Computed values

polar orthorhombic (Pca21) ZrO2 with Gd on 6.25% of the cation sites, Si on 3.12% of the cation sites and compensating vacancies on 1.56% of the O sites, stress-free, one quasi-random Zr29Gd2SiO63 cell, single domain, axis 1 the long one and 3 along the polarization as counted from fluorite by PBEsol (remark: not checked against measurements) => piezoelectric tensor component d31 1.4 pm/V, piezoelectric tensor component d32 -3.1 pm/V, piezoelectric tensor component d15 4.4 pm/V, piezoelectric tensor component d24 16.9 pm/V
α-quartz SiO2 [P3221], C on Si's site next to C on Si's site, charge +1, spin 1/2, about C1 symmetry, nucleus: Si with 4 O at 1.60 to 1.66 Å, 1.66 Å from the atom with the most spin by PBEsol on HSE06 geometries => spin density integrated over the atom's Voronoi cell -0.003 electrons
hydroxylated (-111) face of monoclinic-phase HfO2 bearing 2.3 terminal and 2.3 bridging OH groups per square nanometer, surface Hf atom (bonded to 6 O, and to O of the adsorbate; 1.8 Å below the adsorbate-free surface's top heavy atom) beside the adsorbed product of the step O-H* + O-Hf(OMe)3* → (O)2Hf(OMe)2* + MeOH (earlier: Hf(OMe)4 monomer binds at O-H and loses OMe as MeOH), adsorbed at an areal density of 0.76/nm² by PBEsol ΔSCF on r2SCAN+rVV10 geometries (remark: its lab check passed, but had no case like this; its calibration, in a metal, may not carry over; the product may have lower forms; less sure for a transition metal in a compound) => Hf 4f7/2 XPS peak position on a binding-energy scale zeroed at the adsorbate-free surface's vacuum level and calibrated with one measured line 21.02 eV
otherwise hydrogen-terminated Ge(001) 2x1 surface, reaction Si4H10(g) → Si2H5* + Si2H5* (dissociative adsorption) at the two atoms of one dimer (bare Ge and bare Ge), periodic surface cell, 2.56 nm² by r2SCAN+rVV10 => change in activation energy on including ZPE, with the adsorbed state as the initial state 0.01 eV, change in the transition-state energy on including ZPE, versus separated reactants 0.02 eV, ZPE correction to the adsorption energy of the unreacted adsorbed state 0.01 eV, difference in zero-point energy between the product and the separated reactants (product minus reactants) 0.05 eV
beta-gallium oxide [C2/m], substitutional Pb impurity at the Ga site, ground-state configuration in each charge state by HSE06 (remark: not checked against measurements) => lowest principal value of the elastic dipole tensor for q = -1, EF = E_VBM (positive = expansive) 20.2 eV, second-largest principal value of the elastic dipole tensor Pij at q = -1 with the Fermi level at the valence band edge (positive sign for expansion) 21.5 eV, highest elastic dipole principal value for the defect with charge -1, Fermi level at the top of the valence band (expansion positive) 26.3 eV
oxygen vacancy with incorporated nitrogen near the interface between amorphous Al2O3 and the amorphous InGaZn4O7 beneath it, 5.2 Å deep in a-Al2O3, measured from interface 1 by r²SCAN (remark: one site in one model; a nearby site is lower; a lower state of another sort isn't counted; includes a wider rearrangement of the stack; a lower structure may be missing; not checked against measurements) => reaction energy of passivation with N2 as the atomic reservoir, EF at midgap of amorphous InGaZn4O7 (negative if exothermic) 2.42 eV, DFT reaction energy of NH3 passivation with 3/2 H2 by-product, EF at mid-gap in amorphous InGaZn4O7 (negative values exothermic) 3.41 eV
β-Si3N4(0001) with 6.0 NH2 and 6.0 NH per nm², band of the Si-C stretch of CH2 bonded to C and Si (mixed with the skeletal bend at Si bonded to C, two Cl and N; 2 modes per cell) at the reacting site after the step N-H* + Si(nPr)Cl3 → N-Si(nPr)Cl2* + HCl, 1.5 nm² cell by r2SCAN+rVV10 (remark: the product may have lower forms) => mean bond length ⟨r⟩ of the stretching bonds 1.853 Å, Cartesian interatomic force constant along the bond 15.2 eV/Å², relative contribution of the named vibration to the band 24 %
hydroxylated α-Al2O3(0001) (15.3 bridging OH/nm²), C atom (in C3H7Cl2Si; bonded to 2 H, C and Si) of the adsorbed product of the step O-H* + Si(nPr)Cl3 → O-Si(nPr)Cl2* + HCl, adsorbed at an areal density of 0.73/nm² by HSE06 ΔSCF on r2SCAN+rVV10 geometries (remark: not checked against measurements; the product may have lower forms) => core-level C 1s binding-energy shift (relative to C bonded to 2 H, C and Si in gaseous Si(nPr)Cl3) -2.24 eV